Cu3Si (tricopper silicide) in P6_3/mmc, no. 194 was studied in r²SCAN, where its shear modulus equals 62 GPa and its elastic modulus equals 166 GPa.
Within r²SCAN+rVV10, Fm-3m Pt(100) on Pnma ThSe2(100) (remark: this method failed a lab check: work of separation) is found to have a work of interfacial separation of 2.15 J/m².
Within r²SCAN, CaAs2P in P-1, no. 2 is found to have an E_compound − E_competing phases of 25 meV atom⁻¹, an E_coh per atom of 3.48 eV/atom and a total DOS at the Fermi energy of 0.01 per eV per atom.
Within r²SCAN+rVV10, an orthorhombic LaScO3(100)/cubic GaAs(110) stack is found to have a work of interfacial separation of 1.33 J/m², a closest atomic contact across the interface of 1.91 angstrom and a potential step due to the interface dipole of -1.42 eV.
Within r²SCAN+rVV10, a tetragonal LaOF(001)/cubic Ge(100) stack, lattice match 2 is found to have a closest atomic contact across the interface of 2.03 angstrom and a potential step due to the interface dipole of -0.592 eV.
Within r²SCAN+rVV10 with HSE06 band edges, orthorhombic K2PtS2(011) covered by hexagonal MoS2(0001) is found to have a valence band offset Ev(MoS2) − Ev(K2PtS2) of -0.447 eV and a conduction band offset Ec(MoS2) − Ec(K2PtS2) of -1.41 eV.
R-3m RbHoO2(0001) on P63/mmc GaS(0001) was studied in r²SCAN+rVV10 with HSE06 band edges (remark: 4f levels left out), where its valence band offset Ev(RbHoO2) − Ev(GaS) equals 1.17 eV and its conduction band offset Ec(RbHoO2) − Ec(GaS) equals 3.96 eV.
Ta5Ga2Si in I4/mcm was studied in r²SCAN, where its computed band gap Eg equals 0.0 eV.